First-principles data

- antipolar Pbca polymorph of Hf₀.₅Zr₀.₅O₂ containing 12.5% vanadium in its cation sublattice and 6.25% nitrogen in its anion sublattice, zero external stress, random alloy modelled by one Hf₁₄Zr₁₄V₄O₆₀N₄ SQS: r2SCAN+rVV10 mean net Bader charge of V 2.17 e, mean net Bader charge of Hf 2.72 e, mean net Bader charge of Zr 2.69 e, mean net Bader charge of O -1.33 e, mean net Bader charge of N -1.15 e
- PH3 adsorbed on bare wurtzite ZnO(10-10), coverage 0.75 per nm², intact: r2SCAN+rVV10 sum of the net atomic Bader charges over the adsorbate 0.19 e, adsorbate-induced shift of the vacuum level -0.63 eV
- Ni_Te in free-standing monolayer 2H-MoTe₂: hybrid DFT (HSE06) (remark: such sites, shapes and spins missed their lab check) total spin moment, charge state +1 1 μB, nearest-neighbor Ni–Mo distance in charge state +1 2.61 Å, atomic charge of Ni by Bader partitioning, total charge +1 0.04 e, nearest-neighbor Ni–Mo distance in charge state 0 2.55 Å, atomic charge of Ni by Bader partitioning, total charge 0 0.02 e, total spin moment, charge state -1 3 μB
- gas-phase dissociative electron attachment e⁻ + B(NMe2) → B + NMe2⁻: r2SCAN-D4//ωB97X-D3(BJ) (remark: not checked against measurements) E_th (thermochemical, 0 K) 4.57 eV
- amorphous Ga₂O₃, Ga atom (bonded to 4 O; 2.78 Å from the defect) at an O vacancy holding two H (charge +2; as one H on metal and a hydroxyl; the missing O was bonded to 3 Ga; nearest metals Ga at 1.8 Å, Ga at 1.9 Å, Ga at 2.2 Å, Ga at 2.8 Å and Ga at 2.9 Å): DFT (r2SCAN) (remark: such values missed their lab check; a learned potential made the glass) ⁷¹Ga quadrupole coupling C_Q (eQV_zz/h) 18.6 MHz, η_Q 0.48
- Zr₂CuGe₄ (Cmcm), structure optimized with r2SCAN, axes chosen so that b > a > c: r2SCAN + SOC + Boltzmann transport with a constant mean free path (remark: the same calculation in r2SCAN missed its lab check; so anisotropic that a polycrystal's value can lie far from the mean) ordinary R_H (B ∥ a, B → 0, 295 K) 11.5 ×10⁻¹⁰ m³/C, low-field ordinary Hall constant at 295 K for a field applied along the b direction (positive if hole-like) 2.74 ×10⁻¹⁰ m³/C, initial slope dρ_H/dB of the ordinary Hall resistivity at 295 K for B ∥ c (negative if electron-like) 12.5 ×10⁻¹⁰ m³/C, 295 K ordinary Hall coeff. (low field, avg. over directions, − for electrons, + for holes) 8.92 ×10⁻¹⁰ m³/C
- bare W(110), reaction Hf(NMe2)4 → Hf(NMe2)3* + NMe2* (Hf(NMe2)4 = tetrakis(dimethylamido)hafnium) at a full inhibitor layer of 3-hexyne (bound by hexyne → C6H9* + ½ H2; 3.4 per nm²), 1.48 nm² cell: optB88-vdW//r2SCAN+rVV10 (remark: not checked against measurements; from a constrained structure, not a true saddle) E_TS relative to the separated reactants 2.89 eV, reaction barrier from the adsorbed state 3.80 eV, E_TS(inhibited) − E_TS(uninhibited), each at its best site 5.85 eV
- gas-phase electron-impact dissociative ionization TeI + e⁻ → Te⁺ + I + 2e⁻: PBE0-D3(BJ)//ωB97X-D3(BJ) (remark: not checked against measurements) E_th (thermochemical, 0 K) 10.92 eV
- polar orthorhombic (Pca21) HfO₂ with Gd on 6.25% of the cation sites and compensating vacancies on 1.56% of the O sites, ε_biax = 0%, (001) film, one Hf₃₀Gd₂O₆₃ SQS, monodomain, axes: 1 long, 3 along P (P = 0 in fluorite): DFT (LDA) (remark: not checked against measurements) piezoelectric constant e33 -1.47 C m⁻², piezoelectric constant e31 -1.07 C m⁻², piezoelectric constant e32 -1.35 C m⁻², piezoelectric constant e15 -0.12 C m⁻², piezoelectric constant e24 0.68 C m⁻²
- single Mo adatom on Pd(1 ML, pseudomorphic)/Cu(111): r2SCAN+rVV10 (remark: a lower site may have been missed; the adatom is metastable, as it's lower once it enters or rearranges the surface; the adatom is partly embedded, or the surface buckles under it; functionals disagree on its spin; the added element's arrangement is assumed) nearest-neighbour distance to Pd at the preferred adsorption site 2.53 Å, h_ad at the global-minimum site (zero at the clean surface's outermost atom) 2.28 Å, Bader charge at the preferred adsorption site 0.69 e, abs(m_s) of the adatom from Hirshfeld partitioning, lowest-energy adsorption site 3.32 μB
- the gas-phase dissociative ionization e⁻ + ZrHCl2 → ZrCl2 + H⁺ + 2 e⁻: PBE0-D3(BJ)//ωB97X-D3(BJ) (remark: not checked against measurements) E_th (thermochemical, 0 K) 16.59 eV
- TiN(001)/m-ZrO₂(010)/TiN(001) stack with 5.5 extra O atoms per nm², O atom (bonded to 1 Ti at 1.98 Å and 2 Zr at 2.04 to 2.17 Å; 2.5 Å from the defect's centre; 1.9 Å into the monoclinic ZrO2(010) from the electrode's outer plane) at an O vacancy (2.0 Å into the monoclinic ZrO2(010) from the electrode's outer plane) in a stack: PBEsol ΔSCF on r2SCAN geometries (remark: atoms' shifts narrowly missed their lab check; one small model of the interface; includes a wider rearrangement of the stack; atoms move off their sites; the defect has rebonded away from its first site; the shift's zero is unsure by a few tenths of an eV) ΔBE(O 1s) vs. the defect-free m-ZrO₂(010) mean at 3–5.5 Å from the metal -0.14 eV, initial-state contribution to the O 1s core-level shift relative to the average line 3 to 5.5 Å from the metal in defect-free monoclinic ZrO₂(010) 0.14 eV, core-hole screening contribution to the O 1s BE shift, referenced to the average over sites 3–5.5 Å from the metal in defect-free m-ZrO₂(010) -0.28 eV
- amorphous SiO₂ with 4.1 OH/nm², reaction OctPO3H2 → C8H18O3P* + H* (by O-H scission, opening one of the surface's Si-O bonds; OctPO3H2 = octylphosphonic acid), 2.90 nm² periodic slab model: ωB97M-V//r2SCAN+rVV10 (remark: r2SCAN+rVV10 missed its lab check on barriers; a lower path may exist; one patch of a glass that a learned potential made; the slab has a lower form) reaction barrier from the adsorbed state 0.67 eV, E_TS relative to the separated reactants -1.12 eV
- Si–Si bond scission in Si(SiH₃)F₂-SiH₃ (Si cluster model) by aqueous HF in the presence of HCl, 1 M pre-complexed etchant, +3 explicit H2O, associative route: PBE0-D3(BJ)/SMD//B3LYP-D4 (remark: this method missed its lab check) Gibbs free energy of association of the separated reactants into the reactant complex at 25 °C 24.8 kJ mol⁻¹, Gibbs energy of activation for TS1 measured from the separated reactants (Si-F formation and H transfer, 25 °C) 49.9 kJ mol⁻¹, free energy of the adduct intermediate relative to the isolated reactants at 25 °C 45.0 kJ mol⁻¹, ΔG‡ measured from the separated reactants at 25 °C (TS2: Si–Si scission and H transfer) 111.5 kJ mol⁻¹, Gibbs free energy change from the separated reactants to the product complex at 25 °C -75.4 kJ mol⁻¹
- Si-H bond cleavage in SiH(SiH₃)₂-H (Si cluster model) by aqueous F⁻, extra explicit waters: 2, etchant: 1 M, mechanism: associative: PBE0-D3(BJ)/SMD//B3LYP-D4 (remark: this method missed its lab check) Gibbs free energy of association of the separated reactants into the reactant complex at 25 °C 32.6 kJ mol⁻¹, G(TS1) − G(separated reactants) for Si–F formation at 25 °C 53.9 kJ mol⁻¹, free energy of the adduct intermediate relative to the isolated reactants at 25 °C 46.1 kJ mol⁻¹, G(TS2) − G(separated reactants) for the Si–H bond-breaking and H-transfer step at 25 °C 108.2 kJ mol⁻¹, Gibbs free energy change from the separated reactants to the product complex at 25 °C -0.9 kJ mol⁻¹
- interstitial H in the subsurface of Si-terminated TaSi₂(101̄2), 1.0 H/nm², most stable site at depth ≤ 2.15 Å: BEEF-vdW on rescaled rev-vdW-DF2 geometries (remark: the same calculation in rev-vdW-DF2 missed its lab check on pure metals) E_abs = E(host + H) − E(host) − ½ E(H₂, gas) 0.70 eV, E_rel with respect to H_ads 0.92 eV